Calculated properties

HSE06 on r²SCAN geometries gives a Ga atom (neighbours O at 1.81, 1.84, 1.90 and 1.91 Å; nearest metal Ga at 2.80 Å; 4.74 Å from the defect) at an O vacancy with one H 4.1 Å away (charge 0; as H on metal; the missing O was bonded to 1 In and 2 Ga; the metals nearest to the vacant site are In at 1.7 Å, Ga at 2.3 Å, Zn at 2.3 Å, Zn at 3.8 Å and Ga at 3.8 Å) in low-density non-crystalline InGaZnO4 (mass density 4.75 g/cm³) (remark: a learned potential made the glass; this form is never the stable one in HSE06) a s-channel spin population in the atom's projector augmented-wave sphere of 0.004 electrons, a spin-up minus spin-down p occupancy of the atom's PAW sphere of 0.005 electrons and a d spin density integrated over the atom's PAW sphere of 0.001 electrons. r²SCAN predicts that an O atom (neighbours Ga at 1.83 Å (which has 3 O), Zn at 1.95 Å (4 O), Zn at 1.99 Å (4 O); 2.48 Å from the defect) at an O vacancy holding one H (charge 0; as H on metal; the missing O was bonded to 1 Ga and 2 Zn; nearest metals Zn at 1.8 Å, Zn at 2.1 Å, Zn at 2.7 Å, Ga at 2.7 Å and Zn at 2.8 Å) in amorphous GaZnO_x (Ga/Zn = 1/5) (remark: a learned potential made the glass; this form is never the stable one in HSE06) has a s-channel spin population in the atom's projector augmented-wave sphere of 0.009 electrons and a spin-up minus spin-down p occupancy of the atom's PAW sphere of 0.115 electrons. LAK on r²SCAN geometries gives a Ga atom (neighbours O at 1.86, 1.94, 1.98 and 2.03 Å; H at 1.86 Å; nearest metal Zn at 2.88 Å; 1.86 Å from the defect) with the most spin in its sphere at an O vacancy holding two H (charge +1; as H2; the missing O was bonded to 2 Ga and 2 Zn; nearest metals Ga at 2.2 Å, Ga at 2.3 Å, Zn at 2.3 Å, Zn at 2.4 Å and Zn at 3.4 Å) in amorphous Ga-Zn oxide (Ga:Zn = 2:1) (remark: a learned potential made the glass; this form is never the stable one in HSE06) a s-channel spin population in the atom's projector augmented-wave sphere of 0.065 electrons, a spin-up minus spin-down p occupancy of the atom's PAW sphere of 0.057 electrons and a d spin density integrated over the atom's PAW sphere of 0.017 electrons. r²SCAN predicts that a Zn atom (neighbours O at 1.90, 1.98 and 2.01 Å; nearest metal Zn at 2.72 Å; 1.9 Å from the defect) with the most spin in its sphere at an O vacancy with one H 4.0 Å away (charge 0; as H on metal; the missing O was bonded to 4 Zn; the metals nearest to the vacant site are Zn at 1.7 Å, Zn at 1.9 Å, Zn at 2.0 Å, In at 2.5 Å and Zn at 3.2 Å) in amorphous multicomponent oxide with In, Ga and Zn cations in a mole ratio of 5:1:6 (remark: a learned potential made the glass; it may ionize in a larger cell; this form is never the stable one in HSE06) has a s-channel spin population in the atom's projector augmented-wave sphere of 0.054 electrons, a spin-up minus spin-down p occupancy of the atom's PAW sphere of 0.051 electrons and a d spin density integrated over the atom's PAW sphere of 0.002 electrons. r²SCAN predicts that an O atom (neighbours Zn at 1.85 Å (which has 3 O), Zn at 1.98 Å (5 O), In at 2.17 Å (4 O); 2.78 Å from the defect) at an O vacancy holding one H (charge 0; as H on metal; the missing O was bonded to 1 In, 1 Ga and 2 Zn; nearest metals Ga at 1.9 Å, Zn at 2.0 Å, Zn at 2.3 Å, In at 2.8 Å and Ga at 3.6 Å) in amorphous multicomponent oxide with In, Ga and Zn cations in a mole ratio of 1:3:6 (remark: a learned potential made the glass; it may ionize in a larger cell; this form is never the stable one in HSE06) has a s-channel spin population in the atom's projector augmented-wave sphere of 0.008 electrons and a spin-up minus spin-down p occupancy of the atom's PAW sphere of 0.053 electrons. LAK on r²SCAN geometries gives a Ga atom (neighbours O at 1.86, 1.88, 1.99 and 2.02 Å; nearest metal Ga at 2.67 Å; 5.07 Å from the defect) with the most spin in its sphere at an O vacancy (charge +1; the missing O was bonded to 3 Ga; nearest metals Ga at 1.9 Å, Ga at 2.2 Å, Ga at 3.1 Å, Ga at 3.1 Å and Ga at 3.2 Å) in non-crystalline Ga2O3 (remark: a learned potential made the glass; this form is never the stable one in HSE06) a s-channel spin population in the atom's projector augmented-wave sphere of 0.049 electrons, a spin-up minus spin-down p occupancy of the atom's PAW sphere of 0.062 electrons and a d spin density integrated over the atom's PAW sphere of 0.018 electrons. HSE06 on r²SCAN geometries gives an O atom (neighbours Ga at 1.89 Å (which has 3 O), Ga at 1.90 Å (4 O), Zn at 1.95 Å (4 O); 3.06 Å from the defect) at an O vacancy with one H 3.2 Å away (charge 0; as H on metal; the missing O was bonded to 2 Ga and 1 Zn; the metals nearest to the vacant site are Ga at 1.6 Å, Zn at 1.7 Å, Zn at 2.6 Å, Ga at 3.1 Å and Ga at 3.2 Å) in amorphous Ga-Zn oxide (Ga:Zn = 1:1) (remark: a learned potential made the glass; this form is never the stable one in HSE06) a s-channel spin population in the atom's projector augmented-wave sphere of 0.005 electrons and a spin-up minus spin-down p occupancy of the atom's PAW sphere of 0.048 electrons. r²SCAN gives a Ga atom (neighbours O at 1.83, 1.83 and 1.91 Å; nearest metal Ga at 2.68 Å; 4.28 Å from the defect) with the most spin in its sphere at an O vacancy holding one H (charge 0; as H on metal; the missing O was bonded to 4 Ga; nearest metals Ga at 1.7 Å, Ga at 2.0 Å, Ga at 2.1 Å, Ga at 2.1 Å and Ga at 3.3 Å) in amorphous InGaO_x (In/Ga = 1/2) (remark: a learned potential made the glass; this form is never the stable one in HSE06) a s-channel spin population in the atom's projector augmented-wave sphere of 0.080 electrons, a spin-up minus spin-down p occupancy of the atom's PAW sphere of 0.096 electrons and a d spin density integrated over the atom's PAW sphere of 0.017 electrons. LAK on r²SCAN geometries predicts that a Zn atom (neighbours O at 1.89, 1.91 and 1.92 Å; nearest metal Zn at 2.82 Å; 2.14 Å from the defect) at an O vacancy holding one H (charge 0; as H on metal; the missing O was bonded to 1 Ga and 3 Zn; nearest metals Zn at 1.7 Å, Zn at 2.0 Å, Zn at 2.1 Å, Ga at 2.2 Å and Zn at 3.3 Å) in amorphous GaZnO_x (Ga/Zn = 1/2) (remark: a learned potential made the glass; this form is never the stable one in HSE06) has a s-channel spin population in the atom's projector augmented-wave sphere of 0.014 electrons, a spin-up minus spin-down p occupancy of the atom's PAW sphere of 0.029 electrons and a d spin density integrated over the atom's PAW sphere of 0.017 electrons. LAK on r²SCAN geometries predicts that a Zn atom (neighbours O at 1.99, 2.00, 2.04, 2.13 and 2.25 Å; nearest metal Ga at 2.66 Å; 4.32 Å from the defect) at an O vacancy holding one H (charge 0; as H on metal; the missing O was bonded to 1 In, 2 Ga and 1 Zn; nearest metals Ga at 1.8 Å, Ga at 2.2 Å, In at 2.4 Å, Zn at 2.9 Å and Ga at 3.6 Å) in amorphous In-Ga-Zn oxide (In:Ga:Zn = 2:3:1) (remark: a learned potential made the glass; it may ionize in a larger cell; this form is never the stable one in HSE06) has a s-channel spin population in the atom's projector augmented-wave sphere of 0.015 electrons, a spin-up minus spin-down p occupancy of the atom's PAW sphere of 0.015 electrons and a d spin density integrated over the atom's PAW sphere of 0.014 electrons. r²SCAN predicts that an O atom (neighbours In at 2.05 Å (which has 3 O), In at 2.08 Å (5 O), In at 2.12 Å (5 O); 2.66 Å from the defect) at an O vacancy holding one H (charge 0; as H on metal; the missing O was bonded to 3 In and 1 Ga; nearest metals Ga at 1.8 Å, In at 2.3 Å, In at 2.5 Å, In at 2.8 Å and In at 3.5 Å) in amorphous multicomponent oxide with In, Ga and Zn cations in a mole ratio of 10:1:1 (remark: a learned potential made the glass; it may ionize in a larger cell; this form is never the stable one in HSE06) has a s-channel spin population in the atom's projector augmented-wave sphere of 0.007 electrons and a spin-up minus spin-down p occupancy of the atom's PAW sphere of 0.071 electrons. HSE06 on r²SCAN geometries predicts that an O atom (neighbours Ga at 1.86 Å (which has 3 O), Ga at 1.99 Å (6 O), In at 2.11 Å (6 O), In at 2.57 Å (5 O); 2.87 Å from the defect) at an O vacancy with one H 2.0 Å away (charge 0; as H on metal; the missing O was bonded to 2 Ga and 1 Zn; the metals nearest to the vacant site are Ga at 1.6 Å, Zn at 2.1 Å, Ga at 2.3 Å, Ga at 3.1 Å and Zn at 3.1 Å) in amorphous In-Ga-Zn oxide (In:Ga:Zn = 1:2:1) (remark: a learned potential made the glass; this form is never the stable one in HSE06) has a s-channel spin population in the atom's projector augmented-wave sphere of 0.005 electrons and a spin-up minus spin-down p occupancy of the atom's PAW sphere of 0.056 electrons. HSE06 on r²SCAN geometries gives a Zn atom (neighbours O at 1.92, 1.93 and 1.95 Å; nearest metal In at 2.86 Å; 1.81 Å from the defect) at an O vacancy with one H 2.4 Å away (charge 0; as H on metal; the missing O was bonded to 2 In and 1 Zn; the metals nearest to the vacant site are In at 1.8 Å, Zn at 1.8 Å, In at 2.4 Å, In at 3.1 Å and Zn at 3.7 Å) in amorphous InZnO_x (In/Zn = 1/2) (remark: a learned potential made the glass; this form is never the stable one in HSE06) a s-channel spin population in the atom's projector augmented-wave sphere of 0.025 electrons, a spin-up minus spin-down p occupancy of the atom's PAW sphere of 0.045 electrons and a d spin density integrated over the atom's PAW sphere of 0.013 electrons. LAK on r²SCAN geometries gives an In atom (neighbours O at 2.09, 2.14, 2.20, 2.26, 2.31 and 2.33 Å; H at 2.17 Å; nearest metal Ga at 2.92 Å; 2.17 Å from the defect) at an O vacancy with one H 3.3 Å away (charge 0; as H on metal; the missing O was bonded to 3 Ga; the metals nearest to the vacant site are Ga at 1.4 Å, Ga at 1.8 Å, Ga at 2.2 Å, Ga at 3.2 Å and Ga at 3.6 Å) in amorphous InGaO_x (In/Ga = 1/5) (remark: a learned potential made the glass; this form is never the stable one in HSE06) a s-channel spin population in the atom's projector augmented-wave sphere of 0.003 electrons, a spin-up minus spin-down p occupancy of the atom's PAW sphere of 0.002 electrons and a d spin density integrated over the atom's PAW sphere of 0.001 electrons. HSE06 on r²SCAN geometries gives an O atom (neighbours Zn at 1.87 Å (which has 2 O), Zn at 1.92 Å (4 O), In at 2.11 Å (6 O); 3.26 Å from the defect) at an O vacancy holding one H (charge 0; as H on metal; the missing O was bonded to 1 In and 2 Zn; nearest metals Zn at 1.8 Å, Zn at 1.9 Å, In at 2.7 Å, Zn at 3.2 Å and Zn at 3.7 Å) in amorphous InZnO_x (In/Zn = 1/1) (remark: a learned potential made the glass; this form is never the stable one in HSE06) a s-channel spin population in the atom's projector augmented-wave sphere of 0.002 electrons and a spin-up minus spin-down p occupancy of the atom's PAW sphere of 0.036 electrons.